Computed values

HSE06 run on diamond cubic Si, substitutional In next to substitutional B, charge -1, spin 1/2, about C3v symmetry, nucleus: Si with 4 Si at 2.35 to 2.36 Å, 6.25 Å from the atom with the most spin, mean of 3 alike (remark: the isotropic part lacks core polarization) finished: principal ²⁹Si hyperfine value (smallest in size) = -2.58 MHz, principal ²⁹Si hyperfine value (middle in size) = -2.77 MHz, principal ²⁹Si hyperfine value (largest in size) = -11.2 MHz
HSE06 run on alpha-quartz SiO₂, Cu in an interstitial position next to N substituting for O, charge +2, spin 1, about C1 symmetry, nucleus: Si with 3 O at 1.57 to 1.64 Å and 1 N at 1.77 Å, 1.77 Å from the atom with the most spin, mean of 2 alike (remark: the isotropic part lacks core polarization) finished: principal ²⁹Si hyperfine value (smallest in size) = 15.1 MHz, principal ²⁹Si hyperfine value (middle in size) = 16.2 MHz, principal ²⁹Si hyperfine value (largest in size) = 16.8 MHz
HSE06 run on 4H-SiC, F in an interstitial position next to a Si monovacancy, 4H polytype, charge -2, spin 1/2, on the quasi-cubic site of Si, about Cs symmetry, nucleus: Si with 4 C at 1.86 to 1.89 Å, 4.55 Å from the atom with the most spin, mean of 2 alike (remark: rough, as it's sensitive to the k-mesh; the isotropic part lacks core polarization) finished: principal ²⁹Si hyperfine value (smallest in size) = -0.61 MHz, principal ²⁹Si hyperfine value (middle in size) = -0.66 MHz, principal ²⁹Si hyperfine value (largest in size) = -5.67 MHz
HSE06 run on beta-Si₃N₄, Ti in an interstitial position, charge +1, spin 3/2, about S6 symmetry, nucleus: Si with 4 N at 1.72 to 1.76 Å, 3.47 Å from the atom with the most spin, mean of 6 alike (remark: the isotropic part lacks core polarization) finished: principal ²⁹Si hyperfine value (smallest in size) = -5.96 MHz, principal ²⁹Si hyperfine value (middle in size) = -6.19 MHz, principal ²⁹Si hyperfine value (largest in size) = -7.13 MHz